Within r2SCAN + SOC, holes in ordered HgTe0.8S0.2 (space group R3m) (remark: The undoped crystal's own electrons and holes change the coefficient by 10 μV/K or more up to 10¹⁹ per cm³ at 300 K, up to 10²⁰ at 600 K and up to 10²⁰ at 900 K, and the second set's often at heavier doping and lower temperature too. Those values, of which some even have their sign reversed, hang on the gap, and on giving electrons and holes the same relaxation time. r2SCAN usually makes a gap too narrow) is found to have a highest power factor over relaxation time (300 K) of 3.1 ×10¹⁰ W/(m K² s), a highest power factor over relaxation time (600 K) of 9.2 ×10¹⁰ W/(m K² s) and a highest power factor over relaxation time (900 K) of 16 ×10¹⁰ W/(m K² s). NaBa3O2 (space group Cmcm) was studied in r2SCAN+rVV10, where its magnetic moment equals 0.00 μB per atom. Within r²SCAN, Ce2VCdAs2O2 (space group P-4m2) is found to have a plasma frequency of 1.18 eV, a rms Fermi velocity of 1.49 ×10⁵ m/s, a resistivity times mean free path of 59.2 ×10⁻¹⁶ Ω m², a lowest plasma frequency of 0.51 eV, a highest plasma frequency of 1.40 eV and a resistivity times mean free path along best axis of 44.6 ×10⁻¹⁶ Ω m². Rb3Np3VS8 (space group R-3m) was studied in r2SCAN+rVV10 shifted to the HSE06 gap, where its direct absorption at 589 nm equals 10 per μm. La12Co6Zn (space group Im-3) was studied in r2SCAN + SOC, where its orbital moments (spins along c, La) equals -0.011 μB and its orbital moments (spins along a, La) equals -0.006 μB. Within r²SCAN, Tb6Er2YSc3 (space group C2/m) is found to have a formation energy of 0.08 eV per atom. AgBiIn4S8 (space group R3m) was studied in r²SCAN, where its rms displacement at 298 K (S, c) equals 0.111 Å and its rms displacement at 298 K (S, perpendicular to c) equals 0.105 Å. Within r²SCAN, AgP2O6 (space group Cmcm) (at a temperature of 600 K) is found to have a median free path (heat carriers) of 2.6 nm, a median speed (heat carriers) of 3.0 km/s and a median lifetime (heat carriers) of 0.67 ps. Within r²SCAN, U2PtAl3 (space group P63/mmc) is found to have a field gradient Vzz (Pt) of 3.82 ×10²¹ V/m² and a field gradient's asymmetry (Pt) of 0.00. Within r²SCAN, Rh3S8 (space group R-3) is found to have a least unscreened plasma energy over polarisations of 1.26 eV. Within r2SCAN + SOC, holes in MgZn4O5 (space group P3m1) is found to have a highest power factor over relaxation time (300 K) of 4.8 ×10¹⁰ W/(m K² s), a highest power factor over relaxation time (600 K) of 17 ×10¹⁰ W/(m K² s) and a highest power factor over relaxation time (900 K) of 32 ×10¹⁰ W/(m K² s). Within r2SCAN shifted to the HSE06 gap, Ba3PaPu2O9 (space group C2/m) is found to have a direct absorption at 589 nm of 13 per μm.